{"formula": "CH3CCHC* → CH2CCHC* + H* on Rh(100)", "xc": "harmonic transition-state theory on optB88-vdW//rev-vdW-DF2", "remark": "the same calculation in rev-vdW-DF2 missed its lab check on barriers", "log10 of the rate constant of the forward reaction in s⁻¹ at 200 °C": 6.5, "log10 of the rate constant of the forward reaction in s⁻¹ at 300 °C": 7.6, "log10 of the rate constant of the forward reaction in s⁻¹ at 400 °C": 8.3, "log10 of the reverse rate coefficient in s⁻¹ per surface site at 300 °C, for unit coverages of the reacting species": 6.0}
{"formula": "reaction Mo(CH2CHCH2)Cp(CO)2* → MoCp(CO)2* + CH2CHCH2* on Mo(110) precovered with 9.1 CO per nm²", "case": "1.75 nm² cell", "xc": "harmonic transition-state theory on optB88-vdW//rev-vdW-DF2", "remark": "the same calculation in rev-vdW-DF2 missed its lab check on clean surfaces' barriers; the barrier may be far too high, as the path may not begin at the reactant's lowest pose; may be too fast, as any rise to the separated fragments isn't counted", "log10 of the rate constant of the forward reaction in s⁻¹ at 200 °C": 2.3, "log10 of the rate constant of the forward reaction in s⁻¹ at 300 °C": 4.2, "log10 of the rate constant of the forward reaction in s⁻¹ at 400 °C": 5.6}
{"formula": "the reaction HCOOH* → CHOH* + O* on Ir(111) precovered with 7.8 Cl per nm²", "case": "1.03 nm² cell", "xc": "harmonic transition-state theory on rev-vdW-DF2", "remark": "this method missed its lab check on clean surfaces' barriers; the layer rearranges into a higher form than its reference, and a lower one may exist; the search may have missed a lower arrangement of the layer", "log10 of the rate constant of the forward reaction in s⁻¹ at 200 °C": -6.4, "log10 of the rate constant of the forward reaction in s⁻¹ at 300 °C": -3.5, "log10 of the rate constant of the forward reaction in s⁻¹ at 400 °C": -1.5, "log10 of the reverse rate coefficient in s⁻¹ per surface site at 300 °C, for unit coverages of the reacting species": 6.0, "log10 of the reactive sticking coefficient at 300 °C, neglecting site blocking by the layer": -16.8}